When iron diantimonide(010) surface in Pnnm (16.1 Å thick film) is calculated with DFT (PBEsol) (remark: doubtful), the surface energy per unit area is 1.28 J/m2.

We ran optB88-vdW on AlB2-type hafnium diboride(11-20) surface in P6/mmm (10.9 Å thick film) (remark: doubtful: it includes the strain energy of another functional's geometry) and found that its surface energy per unit area is 3.80 J/m2.

We ran PET-OMat-S (machine-learned potential) on the (001) surface of Pd in Fm-3m (9.7 Å film) and found that its surface energy per unit area is 1.48 J/m2. Measurements on Pd (fcc, Fm-3m) find a mean surface energy of 2.1 J/m².

We ran MACE-MPA-0 (machine-learned potential) on SnGeO4(010) surface in Cmmm (6.6 Å thick film) and found that its surface energy per unit area is 0.90 J/m2.

When AlGa2As3(11-20) surface in P3m1 (6.0 Å thick film) is calculated with DFT-LDA (remark: doubtful: it includes the strain energy of another functional's geometry), the surface energy per unit area is 0.89 J/m2.

We ran MACE-MPA-0 (machine-learned potential) on the (11-20) surface of ferroelectric LiTaO3 in R3c (7.7 Å film) and found that its surface energy per unit area is 1.22 J/m2.

When the (110) surface of chalcopyrite MgSnAs2 in I-42d (6.5 Å film) is calculated with revPBE+D3(BJ) (remark: doubtful: it includes the strain energy of another functional's geometry), the surface energy per unit area is 0.84 J/m2.

When GeTiO4(100) surface in Cmmm (6.4 Å thick film) is calculated with rigid-ion Morse (force field), the surface energy per unit area is 1.71 J/m2.

We ran vdW-DF-cx on In3GaSb4(010) surface in Cm (11.5 Å thick film) (remark: doubtful: it includes the strain energy of another functional's geometry) and found that its surface energy per unit area is 0.52 J/m2.

When the (11-20) surface of TaNbC2 in P-6m2 (6.1 Å film) is calculated with DFT (PBEsol) (remark: doubtful: it includes the strain energy of another functional's geometry), the surface energy per unit area is 2.81 J/m2.

When stannite copper cadmium germanium selenide(100) surface (11.5 Å thick film) is calculated with r2SCAN meta-GGA (remark: doubtful: it includes the strain energy of another functional's geometry), the surface energy per unit area is 0.71 J/m2.

When Cd5S3Se2(11-20) surface in R3m (8.5 Å thick film) is calculated with PET-OMAD-S (machine-learned potential), the surface energy per unit area is 0.37 J/m2.